Simulation summary

At the rev-vdW-DF2//r²SCAN+rVV10 level, the reaction [CH3O]* + Hf(NMe2)4 → NMe2* + [CH3O]Hf(NMe2)3 (Hf(NMe2)4 = tetrakis(dimethylamido)hafnium) at a full inhibitor layer of trimethoxy(propyl)silane (bound by Si(nPr)(OMe)3 → SiC5H13O2* + CH3O*; 1.7 per nm²), less one molecule per cell, on pristine (100) surface of TiN (surface cell area 1.78 nm²) (remark: not checked against measurements; in the adsorbed product the ligand only bridges to the surface) shows a reaction energy (from the separated reactants to the adsorbed products) of -0.87 eV.
At the one-shot HSE06 on r²SCAN+rVV10 orbitals and geometries level, an isolated slab with 7 metal-atom layers built from bulk P42/nmc Hf0.5Zr0.5O2 in the (110) orientation (indexed with a = 3.6 Å, b = 3.6 Å, c = 5.2 Å, alternating Hf/Zr layers, no adsorbates) (remark: not checked against measurements) shows an energy of the crystal that it was cut from relative to the bulk monoclinic (P21/c) phase of 125.9 meV per cation.
According to B3LYP-D4/C-PCM with 12 explicit outer waters, [Ga(C3H6NO3)(H2O)4]2+ (solvent: water) (octahedral, singlet, ligand bound by 1 amine N and 1 carboxyl O, protonated at alcohol O; ligand, in any protonation state: L-serinate) has a mean bond length from Ga to the ligand's carboxyl O of 1.974 Å, a mean bond length from Ga to the ligand's amine N of 2.065 Å, a mean bond length from Ga to water of 2.016 Å, a number of hydrogen bonds donated to the outer waters of 10 and a number of hydrogen bonds accepted from the outer waters of 3.
At the r²SCAN level, PdHg in P2_13 (after r2SCAN structural relaxation) shows a mean Fermi velocity of 7.15 ×10⁵ m/s.
According to RPBE + harmonic transition-state theory on rescaled rev-vdW-DF2 geometries and vibrations, outward diffusion of H at the Si-terminated tetragonal WSi2(112) surface (the most weakly bound atom of an adsorbed layer of 9.7 H atoms/nm² (8 per cell), with the others left on the surface, from its most stable site 2.15 to 4.3 Å deep to that up to 2.15 Å deep, no tunneling) (remark: not checked against measurements) has a log10 of the rate constant in s⁻¹ (200 °C) of 13.0, a log10 of the rate constant in s⁻¹ (300 °C) of 13.1 and a log10 of the rate constant in s⁻¹ (400 °C) of 13.1.
According to optB86b-vdW on r²SCAN geometries, Ru diffusing by the vacancy mechanism in Ti2CN in I4_1/amd (ordered alloy, substitutional on the Ti site, paired with a Ti vacancy) (remark: not checked against measurements; activation energies built on it missed their lab check) has a migration barrier (in all three dimensions) of 4.16 eV and a top of the highest hop in which the guest moves (above the lowest guest-vacancy pair) of 4.18 eV.
According to r²SCAN, Sr at the Y position in C-type yttrium(III) oxide (lattice site of multiplicity 8 and Wyckoff letter a, bonded to 6 O, bond lengths averaging 2.28 Å) has a Bader charge of the Sr atom (defect charge -1) of 1.57 e.
At the RPBE//rev-vdW-DF2 level, SiH3 on F-precovered Mo(110) (7.1 F/nm²) (supercell area of 1.12 nm²) (remark: the same calculation in rev-vdW-DF2 missed its lab check on clean surfaces; the layer rearranges into a higher form than its reference, and a lower one may exist; an adsorbed state may be short-lived) shows a formation energy (against SiH4(g) and H2(g)) of -0.79 eV and a change in adsorption energy from the clean surface (positive if weaker) of 0.82 eV.
At the LAK on r²SCAN geometries level, an O atom (bonded to 3 Ga; 2.90 Å from the defect) at an O vacancy (charge +2; the missing O was bonded to 1 In and 2 Ga; nearest metals Ga at 2.0 Å, In at 2.4 Å, Ga at 2.5 Å, Ga at 3.4 Å and Ga at 3.7 Å) in indium gallium oxide (amorphous, 1 In per 5 Ga) (remark: such values missed their lab check; a learned potential made the glass; the structure isn't a minimum in HSE06; includes a lasting rearrangement of the glass) shows a quadrupole coupling C_Q of ¹⁷O of 5.12 MHz.
According to PBE0-D3(BJ)//ωB97X-D3(BJ), the gas-phase ion-pair formation e⁻ + SOCl2 → SOCl⁺ + Cl⁻ + e⁻ (remark: not checked against measurements) has a thermochemical threshold energy at 0 K of 8.33 eV.
According to r²SCAN-D4//PBE0-D3(BJ), the gas-phase reaction PdCl2(PMe3)2 → PdCl(PMe3)2 + Cl (remark: not checked against measurements) has a bond dissociation enthalpy at 298 K of 368.2 kJ/mol.
According to r²SCAN+rVV10//rev-vdW-DF2, the reaction CO* → C* + O* on Ir(211) precovered with 3.7 O per nm² (1.09 nm² cell) (remark: not checked against measurements) has a reaction energy (each species adsorbed separately) of 1.92 eV.
At the r²SCAN on r²SCAN+rVV10 geometries level, the reaction Si-H + NH3 → Si-NH2 + H2 of one molecule with one Si-H bond in SiN:H (amorphous, H content 20 at.%, model Si44N62H26) (one representative site, reacting bond 1.48 Å, attacked Si coordinated by H (1.48 Å) and 3 N (1.73, 1.74, 1.81 Å), leaving H by 1 Si) (remark: the same calculation in r2SCAN+rVV10 missed its lab check on reaction energies; the glass is a bond-switching model; includes a lasting rearrangement of the glass) shows a reaction energy (from the free gas and the empty glass, with the by-product removed to the gas, negative if favourable) of -0.21 eV.
At the rev-vdW-DF2 level, Al substituting for one Co atom at a depth of 1.9 Å in Co/Si-terminated CoSi2(110) (remark: metastable, as the impurity lies lower away from the site) shows a height of Al above the clean surface's top atoms of -1.73 Å, a displacement of Al from the lattice site of 0.20 Å, a distance from Al to the nearest Si of 2.52 Å, a Bader charge of Al of 1.57 e and a largest displacement of a host atom of 0.44 Å.
According to r²SCAN ΔSCF on r²SCAN+rVV10 geometries, a C atom (in C10H8Co; bonded to 2 C and Co, and to 2 Ru of the surface; one of 2 alike) of reacted CoCp2 (split into C10H8Co (on Ru) and 2 × H (on Ru)) on bare RuAl(110) (coverage 1.00 per nm²) (remark: not checked against measurements; other products may be lower) has a core-level C 1s binding-energy shift (relative to C bonded to 4 H in gaseous CH4, after adding the adsorbate-free surface's work function) of -1.70 eV, an initial-state part of the C 1s shift (relative to C bonded to 4 H in gaseous CH4, after adding the adsorbate-free surface's work function) of 2.74 eV and a final-state (screening) part of the C 1s shift (relative to C bonded to 4 H in gaseous CH4, after adding the adsorbate-free surface's work function) of -4.44 eV.
According to transition-state theory on rev-vdW-DF2//r²SCAN+rVV10, the reaction Ru(acac)2(CO)2 → Ru(acac)2(CO)* + CO (Ru(acac)2(CO)2 = bis(acetylacetonato)dicarbonylruthenium) at a full inhibitor layer of acetic acid (bound by AcOH + OH* → C2H3O2* + H2O; 3.4 per nm²), less one molecule per cell, on a-SiO2 with an OH site density of 4.1 sites/nm² (1.45 nm² supercell, gas pressure 10 Pa) (remark: not checked against measurements; one patch of a glass that a learned potential made; the slab has a lower form; with estimated vibrations) has a log10 of the net rate per site in s⁻¹, ignoring competing reactions (150 °C) of -20.3, a log10 of the net rate per site in s⁻¹, ignoring competing reactions (250 °C) of -17.2 and a log10 of the net rate per site in s⁻¹, ignoring competing reactions (350 °C) of -15.0.
At the scalar-relativistic r²SCAN level, an isolated neutral Rb–Zr atom pair (μ < 0 if Zr is δ−, lowest-energy electronic solution found) shows a dipole moment (1.3 Å apart) of -0.20 D, a dipole moment (1.4 Å apart) of -0.26 D, a dipole moment (1.5 Å apart) of -0.46 D, a dipole moment (1.6 Å apart) of -0.85 D, a dipole moment (1.8 Å apart) of -1.78 D and a dipole moment (2 Å apart) of -2.83 D.
At the HSE06 on r²SCAN geometries level, an In atom (bonded to 6 O; to 5 O without the defect; 3.84 Å from the defect) at interstitial H (charge +1; as a hydroxyl; nearest metals Zn at 2.4 Å, Zn at 2.6 Å, In at 2.7 Å, In at 2.7 Å and In at 2.8 Å) in amorphous In-Ga-Zn oxide (In:Ga:Zn = 2:2:1) (remark: such values missed their lab check, which had only other elements; a learned potential made the glass) shows a quadrupole coupling C_Q of ¹¹⁵In of -286 MHz.
At the HSE06 ΔSCF on r²SCAN+rVV10 geometries level, a C atom (in a molecule with no bond to the surface; bonded to 3 C and Ru; one of 2 alike) of intact adsorbed Ru(EtCp)2 on amorphous InGaZnO4 with 6.9 OH per nm² (coverage 0.86 per nm²) (remark: not checked against measurements; one small patch, and a learned potential made the glass; the surface is metastable, as it has a lower form) shows a core-level C 1s binding-energy shift (relative to C bonded to 3 C and Ru in gaseous Ru(EtCp)2) of -0.38 eV.
According to HSE06 on r²SCAN+rVV10 geometries, w-Al0.75Sc0.25N:In with In at 4.17% of cation sites (stress-free, one Al34Sc12In2N48 SQS, homogeneous ferroelectric reversal along the path through the layered-hexagonal nonpolar reference) has a theoretical band gap (at the transition state) of 3.19 eV.
At the HSE06 level, Sn on Si's site next to a vacancy of Si in diamond cubic Si in Fd-3m (net spin 2 μB at charge 0 and 1 μB at charge -1) (remark: it has rearranged away from the named sites; the spin is unsure) shows a transition level above valence band (0/-1) of 0.69 eV and a transition level below conduction band (0/-1) of 0.45 eV.
At the LC-ωPBE-D3(BJ)/SMD//B3LYP-D4 with no outer waters level, the aqueous conversion of [In(CH3N5)(OH)(H2O)4]²⁺ (octahedral, singlet, ligand bound by 1 ring N, protonated at ring N) to [In(CH3N5)(OH)(H2O)5]²⁺ (pentagonal bipyramidal, singlet, ligand bound by 1 ring N, protonated at ring N) (balanced by liquid water; ligand, in any protonation state: 5-aminotetrazolate) (remark: not checked against measurements) shows a standard Gibbs energy change at 25 °C of 29.3 kJ/mol.
According to PBEsol, the band of the Si-O stretch of OH bonded to Si (mixed with the motion of the slab's own bonds; the higher in wavenumber of 2 such; one mode per cell) on 4H-SiC(0001) with 1 ML of OH atop the surface Si atoms (1.0 nm² surface cell) (remark: not checked against measurements; an idealized termination) has an infrared intensity (per cell, field normal to the surface) of 330 km/mol.
At the r²SCAN ΔSCF on r²SCAN+rVV10 geometries level, a surface Ru atom (bonded to 9 Ru, and to C of the adsorbate; level with the adsorbate-free surface's top heavy atom; one of 3 alike) beside intact adsorbed benzene on adsorbate-free Ru(0001) (at a coverage of 0.99/nm²) (remark: its lab check passed, but had no case like this) shows a core-level Ru 3d5/2 binding energy (from the Fermi level, calibrated to one measured line) of 279.73 eV, a core-level Ru 3d5/2 binding-energy shift (relative to the substrate's own line) of -0.27 eV, an initial-state part of the Ru 3d5/2 shift (relative to the substrate's own line) of -0.25 eV and a final-state (screening) part of the Ru 3d5/2 shift (relative to the substrate's own line) of -0.02 eV.